Computed values

- Pd(111)/MgTiO3(0001) (ilmenite structure): r2SCAN+rVV10 (remark: this method failed a lab check: a work of adhesion's change between two substrates) interface separation energy 1.00 J/m², metal–substrate work of adhesion Wa (not exceeding 2σ_metal) 0.996 J/m², contact angle (CA) 118 degrees
- Pnma MoO3(100) on I4/mmm Ba3In2O6(001): r2SCAN+rVV10 work of separation per unit area 0.490 J/m², shortest interatomic distance across the interface 2.76 Å, interface dipole Δ 2.60 eV